Calculated properties

Compound & Symmetry & Case & Theory & Remark & Result \\
\hline
NH2/NH-terminated β-Si3N4(0001) (6.0 NH2 nm⁻², 6.0 NH nm⁻²) & - & band of the wag of NH2 bonded to Hf and Si (one mode per cell) at the reacting site before the step N-Hf(NH2)(NMe2)2* + NH3 → N-Hf(NH2)2(NMe2)* + HNMe2 (earlier: Hf(NMe2)4 binds at N-H and loses NMe2 as HNMe2, then NH3 replaces the grafted group's NMe2 with NH2, releasing HNMe2), 1.5 nm² surface cell & rev-vdW-DF2 & such values missed their lab check in r2SCAN+rVV10 & harmonic normal-mode frequency 801 cm^-1 \\
monoclinic zirconia & P2_1/c & yttrium–chlorine defect pair (YZr–ClO), charge -1, spin 1/2, on the O site with 3 Zr at a mean 2.09 Å, about C1 symmetry, nucleus: Zr with 7 O at 2.06 to 2.29 Å, 3.11 Å from the atom with the most spin & r²SCAN on HSE06 geometries & hardly checked against measurements for such a metal; much of the isotropic part may be the PAW potential's error; the isotropic part is numerically unsure by about 3 MHz; the orbital term is left out, and may be large; the isotropic part lacks core polarization; in a test radical the isotropic part was over 25% off the all-electron value & ⁹¹Zr isotropic hyperfine coupling constant 28.8 MHz \\
adsorbate-free W(110) & - & C atom (in C2H4; bonded to 2 H and C, and to 2 W of the surface) of the adsorbed product of the step Et* → CH2=CH2* + H* (earlier: Et is adsorbed alone), coverage = 0.88/nm2 & RPBE ΔSCF on r²SCAN+rVV10 geometries & not checked against measurements; the product may have lower forms & C 1s binding energy shift with respect to C bound to 3 H and another C in gaseous C2H6 (adsorbate-free surface's work function added) -1.82 eV \\
α-alumina & R-3c & yttrium–carbon defect pair (YAl–CAl), charge +2, C1 symmetry, local vibrational mode: the highest of 3 & DFT-r2SCAN & - & mode kinetic energy fraction on the defect C 0.75; kinetic energy distribution (KED) fraction for the more strongly contributing of 2 O atoms located 1.29 Å from the defect C 0.13; fraction of the mode's kinetic energy on an O atom 1.29 Å from the defect's C (smaller fraction of 2 such atoms) 0.10; polar angle θ of the displacement relative to c (defect C) 89 degrees \\